[r2SCAN] orthorhombic CoNiZn4 (Cmmm, #65): electrons per atom (filled shells, Co 3d) = 8.2, band centre from the Fermi level (filled shells, Co 3d) = -1.56 eV, electrons per atom (filled shells, Ni 3d) = 9.1, band centre from the Fermi level (filled shells, Ni 3d) = -1.96 eV, electrons per atom (filled shells, Zn 3d) = 10, band centre from the Fermi level (filled shells, Zn 3d) = -7.14 eV
[r2SCAN] monoclinic Ce2NiS4 (P21/m, #11): electrons per atom (filled shells, Ce 5d) = 1.9, electrons per atom (filled shells, Ce 4f) = 1.2, band centre from the Fermi level (filled shells, Ce 4f) = -0.44 eV, electrons per atom (filled shells, Ni 3d) = 8.7, band centre from the Fermi level (filled shells, Ni 3d) = -1.92 eV, electrons per atom (filled shells, S 3p) = 4.5
[r2SCAN+rVV10] orthorhombic ordered NaBr0.8Cl0.2 (Immm, #71): electrons per atom (filled shells, Br 4p) = 5.7, band centre from the valence band top (filled shells, Br 4p) = -0.93 eV, electrons per atom (filled shells, Cl 3p) = 5.8, band centre from the valence band top (filled shells, Cl 3p) = -1.42 eV
[r2SCAN+rVV10] triclinic C2H20CdN6O12S2 (P-1, #2): electrons per atom (filled shells, Cd 4d) = 10, band centre from the valence band top (filled shells, Cd 4d) = -5.95 eV, electrons per atom (filled shells, C 2p) = 1.8, band centre from the valence band top (filled shells, C 2p) = -6.01 eV, electrons per atom (filled shells, O 2p) = 5.0, band centre from the valence band top (filled shells, O 2p) = -3.14 eV